Simulation summary

Q: What does r2SCAN-L give for the neutral C self-interstitial (C_i) in C6CrMo3Ta2 [P3m1] (48 atoms per supercell)?
A: The electronic density of states near the Fermi level (within about 0.4 eV) is 0.359 states/eV per atom.

Q: What does HSE06 hybrid DFT give for P2Sc3 [Pnma]?
A: The electronic density of states near the Fermi level (within about 0.4 eV) is 0.468 states/eV per atom.